Crystal & Symmetry & Case & Theory & Remark & Result \\
\hline
WAs$_{2}$ & #12 & +1% biaxial strain in the (001) plane, other dimensions held & r²SCAN & - & mean nearest-neighbour distance 2.561 angstrom; shortest As–neighbor distance in the first coordination shell 2.460 angstrom; longest As–X distance (X = first-shell neighbor) 2.990 angstrom \\
CsCaI$_{3}$ & #63 & on the lattice of CsPbI3 & r²SCAN & - & mean nearest-neighbour distance 3.346 angstrom; mean bond length between the Ca site and its 6 nearest neighbours 3.199 angstrom \\
NbCo$_{2}$Cu & #123 & on the lattice of NbRh2Cu & r²SCAN & - & mean nearest-neighbour distance 2.664 angstrom; mean bond length between the Co site and its 12 nearest neighbours 2.714 angstrom \\
Mg$_{2}$In & #189 & on the lattice of Mg2Ge & r²SCAN & - & mean nearest-neighbour distance 2.776 angstrom; mean bond length between the In site and its 9 nearest neighbours 2.847 angstrom \\
monoclinic Ga$_{2}$Se$_{3}$ & - & +1.6% biaxial strain in the (001) plane, other dimensions held & r²SCAN & - & mean nearest-neighbour distance 2.391 angstrom; shortest Ga–neighbor distance in the first coordination shell 2.344 angstrom; longest Ga–X distance (X = first-shell neighbor) 2.486 angstrom \\
In$_{3}$Al$_{2}$AsSb$_{4}$ & #160 & +2% biaxial strain in the (10-10) plane, other dimensions held & PBEsol & - & mean nearest-neighbour distance 2.704 angstrom; shortest Al–neighbor distance in the first coordination shell 2.489 angstrom; longest Al–X distance (X = first-shell neighbor) 2.743 angstrom \\
Al$_{7}$P$_{2}$As$_{5}$ & #160 & on the lattice of Ga7P2As5 & r²SCAN & - & mean nearest-neighbour distance 2.413 angstrom; mean bond length between the Al site and its 4 nearest neighbours 2.427 angstrom \\
Al$_{2}$S$_{2}$Se & #44 & on the lattice of Ga2S2Se & r²SCAN & - & mean nearest-neighbour distance 2.303 angstrom; mean bond length between the Al site and its 4 nearest neighbours 2.304 angstrom \\
BaCaCuAg & Amm2 & on the lattice of BaCaAuAg & r²SCAN & - & mean nearest-neighbour distance 2.968 angstrom; mean bond length between the Cu site and its 9 nearest neighbours 3.196 angstrom \\
CdInGaTe$_{2}$S$_{2}$ & #1 & on the lattice of ZnInGaTe2S2 & r²SCAN & - & mean nearest-neighbour distance 2.435 angstrom; mean bond length between the Cd site and its 4 nearest neighbours 2.653 angstrom \\
SrCuO$_{6}$I & #149 & +1.5% uniaxial strain along [1-100], other dimensions held & HSE06 & doubtful: two programs disagree under PBEsol & mean nearest-neighbour distance 1.960 angstrom; shortest Sr–neighbor distance in the first coordination shell 2.535 angstrom; longest Sr–X distance (X = first-shell neighbor) 2.551 angstrom \\
Ti3Mo2Ni & P4/mmm & on the lattice of Ti3Mo2Al & r²SCAN & - & mean nearest-neighbour distance 2.740 angstrom; mean bond length between the Ni site and its 14 nearest neighbours 2.915 angstrom \\
CoPd$_{2}$Si$_{6}$ & #164 & on the lattice of CoNi2Si6 & r²SCAN & - & mean nearest-neighbour distance 2.256 angstrom; mean bond length between the Pd site and its 8 nearest neighbours 2.355 angstrom \\
InGa$_{3}$N$_{4}$ & #38 & +2% biaxial strain in the (001) plane, other dimensions held & r²SCAN & - & mean nearest-neighbour distance 1.997 angstrom; shortest In–neighbor distance in the first coordination shell 2.118 angstrom; longest In–X distance (X = first-shell neighbor) 2.146 angstrom \\
SrLaZn2Sb2 & P-3m1 & on the lattice of SrLaCu2Sb2 & r²SCAN & - & mean nearest-neighbour distance 2.838 angstrom; mean bond length between the Zn site and its 3 nearest neighbours 2.667 angstrom \\
In$_{4}$AlP$_{4}$As & #44 & on the lattice of In4AlP4Sb & r²SCAN & - & mean nearest-neighbour distance 2.555 angstrom; mean bond length between the As site and its 4 nearest neighbours 2.647 angstrom \\